Simulation summary

| crystal | symmetry | system | method | result |
|---|---|---|---|---|
| monoclinic NaCa2IO6 | #14 | Cl_{O} center, site 4e at 0.26 0.73 0.43 | HSE06 | donor level (+/0) above E_v 3.24 eV; donor ionization energy (+/0) 1.65 eV; acceptor ionization energy (0/−) 3.63 eV; acceptor level (0/−) below E_c 1.26 eV |
| monoclinic Y4GeTe4 | #12 | Zr_{Y} center, site 4i at 0.41 0 0.09 | r²SCAN+rVV10 with HSE06 band edges | donor level (+/0) above E_v 0.17 eV; donor ionization energy (+/0) 0.01 eV |